[PET-OMat-S (machine-learned potential)] BiGe2SbTe5 (Cm): lowest optical phonon frequency at Γ (imaginary shown as negative) = -68.37 1/cm